At the optPBE-vdW level, the Fe-Co compound Fe7Co2 (P-3m1, no. 164) shows a DOS near EF (about ±0.4 eV) of 0.729 states/eV per atom, a spin polarization near the Fermi level of -3.06 % and a maximum atom-resolved spin moment of 2.587 Bohr magnetons.

According to r2SCAN+SOC, the Cu-Al compound Cu2Al3 (P-3m1, no. 164) has a DOS near EF (about ±0.4 eV) of 0.231 states/eV per atom.

At the r2SCAN level, Mo substituting for Cr (14-fold site) in Cr (Pm-3n) (1 in 32) shows a DOS near EF (about ±0.4 eV) of 0.714 states/eV per atom.

At the r2SCAN level, a neutral Hf vacancy defect in Hf2Ti5C2N5 (C2/m, no. 12) (calculated in a cell of 42 atoms) shows a DOS near EF (about ±0.4 eV) of 0.291 states/eV per atom.